DFT results

Calculations on an In atom (bonded to 5 O; to 6 O without the defect; 2.51 Å from the defect) at an O vacancy (charge 0; the missing O was bonded to 3 In and 1 Zn; nearest metals Zn at 1.8 Å, In at 2.0 Å, In at 2.5 Å, In at 2.7 Å and Zn at 2.8 Å) in amorphous In-Zn-O with In:Zn = 1:1 with r²SCAN (remark: such values missed their lab check, which had only other elements; a learned potential made the glass; the sign means little, as η is near 1) yield an indium-115 quadrupolar coupling C_Q of 159 MHz and an electric field gradient asymmetry parameter of 0.99.
With r²SCAN, we obtain for an In atom (bonded to 6 O; 2.69 Å from the defect) at an O vacancy (charge +2; the missing O was bonded to 3 In and 1 Ga; nearest metals In at 2.2 Å, In at 2.3 Å, Ga at 2.3 Å, In at 2.7 Å and In at 3.4 Å) in amorphous InGaZnO4 (cooled at 270 K/ps) (remark: such values missed their lab check, which had only other elements; a learned potential made the glass; the structure isn't a minimum in HSE06) an indium-115 quadrupolar coupling C_Q of -152 MHz and an electric field gradient asymmetry parameter of 0.54.
Calculations on an In atom (bonded to 5 O at 2.06 to 2.31 Å) in amorphous oxide with a metal composition of In:Ga:Zn = 5:1:3 (pristine, quenched model 3) with LAK on r2SCAN geometries (remark: such values missed their lab check, which had only other elements; a learned potential made the glass) yield an indium-115 quadrupolar coupling C_Q of 327 MHz.
Calculations on an In atom (bonded to 6 O; to 5 O without the defect; 3.84 Å from the defect) at interstitial H (charge -1; as H on metal; nearest metals Ga at 1.5 Å, In at 2.3 Å, In at 2.9 Å, In at 3.1 Å and In at 3.3 Å) in amorphous In-Ga-Zn oxide (In:Ga:Zn = 2:1:1) with HSE06 on r2SCAN geometries (remark: such values missed their lab check, which had only other elements; a learned potential made the glass; usually not the lowest form at this charge; includes a lasting rearrangement of the glass) yield an indium-115 quadrupolar coupling C_Q of -173 MHz.
With LAK on r2SCAN geometries, we obtain for an In atom (bonded to 5 O; to 6 O without the defect; 3.02 Å from the defect) at an O vacancy (charge +2; the missing O was bonded to 2 In and 2 Zn; nearest metals In at 2.0 Å, Zn at 2.3 Å, Zn at 2.3 Å, In at 3.0 Å and Zn at 3.4 Å) in amorphous In-Ga-Zn oxide (In:Ga:Zn = 3:1:1) (remark: such values missed their lab check, which had only other elements; a learned potential made the glass; includes a lasting rearrangement of the glass) an indium-115 quadrupolar coupling C_Q of -107 MHz.
Calculations on an In atom (bonded to 4 O at 2.01 to 2.07 Å) in amorphous oxide with a metal composition of In:Ga:Zn = 4:2:3 (pristine, quenched model 3) with LAK on r2SCAN geometries (remark: such values missed their lab check, which had only other elements; a learned potential made the glass) yield an indium-115 quadrupolar coupling C_Q of 192 MHz.
Calculations on an In atom (bonded to 6 O; to 5 O without the defect; 2.81 Å from the defect) at interstitial H (charge -1; as a hydroxyl; nearest metals Zn at 2.5 Å, In at 2.6 Å, Ga at 2.6 Å, Zn at 2.6 Å and Zn at 2.7 Å) in amorphous In-Ga-Zn oxide (In:Ga:Zn = 2:1:2) with HSE06 on r2SCAN geometries (remark: such values missed their lab check, which had only other elements; a learned potential made the glass; it may ionize in a larger cell; metals trap two of the electrons, and in HSE06 such forms are almost never as stable as charge +1) yield an indium-115 quadrupolar coupling C_Q of 195 MHz.
Calculations on an In atom (bonded to 5 O; 2.97 Å from the defect) at an O vacancy holding two H (charge 0; as two H on metals; the missing O was bonded to 4 In; nearest metals In at 2.1 Å, In at 2.2 Å, In at 2.3 Å, In at 2.3 Å and In at 3.4 Å) in amorphous oxide with a metal composition of In:Ga:Zn = 10:1:1 with r²SCAN (remark: such values missed their lab check, which had only other elements; a learned potential made the glass) yield an indium-115 quadrupolar coupling C_Q of 177 MHz and an electric field gradient asymmetry parameter of 0.79.
With LAK on r2SCAN geometries, we obtain for an In atom (with a share of the trapped electrons; neighbours O at 2.16, 2.19 and 2.21 Å; nearest metal Zn at 2.64 Å; 3.49 Å from the defect) at interstitial H (charge -1; as a hydroxyl; nearest metals Zn at 2.4 Å, Zn at 2.5 Å, Zn at 2.5 Å, Ga at 2.7 Å and In at 2.8 Å) in amorphous oxide with a metal composition of In:Ga:Zn = 5:1:6 (remark: such values missed their lab check, which had only other elements; a learned potential made the glass; it may ionize in a larger cell; metals trap two of the electrons, and in HSE06 such forms are almost never as stable as charge +1; includes a lasting rearrangement of the glass) an indium-115 quadrupolar coupling C_Q of -240 MHz and an electric field gradient asymmetry parameter of 0.50.
With r²SCAN, we obtain for an In atom (bonded to 5 O; 3.22 Å from the defect) at interstitial H (charge +1; as a hydroxyl; nearest metals Zn at 2.6 Å, In at 2.7 Å, Zn at 2.8 Å, In at 2.9 Å and In at 3.2 Å) in amorphous In-Zn-O with In:Zn = 5:1 (remark: such values missed their lab check, which had only other elements; a learned potential made the glass) an indium-115 quadrupolar coupling C_Q of 358 MHz and an electric field gradient asymmetry parameter of 0.23.
With HSE06 on r2SCAN geometries, we obtain for an In atom (with a share of the trapped electrons; neighbours O at 2.20, 2.21, 2.27, 2.30 and 2.32 Å; nearest metal Zn at 2.91 Å; 2.67 Å from the defect) at interstitial H (charge -1; as a hydroxyl; nearest metals Zn at 2.3 Å, Zn at 2.5 Å, In at 2.7 Å, In at 2.9 Å and In at 2.9 Å) in amorphous In-Zn-O with In:Zn = 2:1 (remark: such values missed their lab check, which had only other elements; a learned potential made the glass; it may ionize in a larger cell; metals trap two of the electrons, and in HSE06 such forms are almost never as stable as charge +1; includes a lasting rearrangement of the glass) an indium-115 quadrupolar coupling C_Q of 158 MHz and an electric field gradient asymmetry parameter of 0.52.
Calculations on an In atom (with a share of the trapped electrons; neighbours O at 2.09, 2.14, 2.14 and 2.28 Å; nearest metal In at 3.08 Å; 1.81 Å from the defect) at an O vacancy holding one H (charge -1; as H on metal; the missing O was bonded to 3 In; nearest metals In at 1.8 Å, In at 1.9 Å, In at 2.2 Å, In at 3.5 Å and In at 3.5 Å) in In2O3 in the amorphous phase with HSE06 on r2SCAN geometries (remark: such values missed their lab check, which had only other elements; a learned potential made the glass; it may ionize in a larger cell; metals trap two of the electrons, and in HSE06 such forms are almost never as stable as charge +1) yield an indium-115 quadrupolar coupling C_Q of -224 MHz and an electric field gradient asymmetry parameter of 0.80.
With r2SCAN with semicore states, we obtain for an In atom (bonded to 5 O at 2.08 to 2.29 Å) in amorphous In-Ga-O with In:Ga = 2:1 (pristine, quenched model 1) (remark: such values missed their lab check, which had only other elements; a learned potential made the glass) an indium-115 quadrupolar coupling C_Q of -222 MHz.
Calculations on an In atom (bonded to 5 O; 2.83 Å from the defect) at interstitial H (charge -1; as a hydroxyl; nearest metals In at 2.7 Å, In at 2.8 Å, In at 2.8 Å, Ga at 2.9 Å and Zn at 3.3 Å) in amorphous oxide with a metal composition of In:Ga:Zn = 3:1:2 with r²SCAN (remark: such values missed their lab check, which had only other elements; a learned potential made the glass; it may ionize in a larger cell; metals trap two of the electrons, and in HSE06 such forms are almost never as stable as charge +1) yield an indium-115 quadrupolar coupling C_Q of -274 MHz and an electric field gradient asymmetry parameter of 0.45.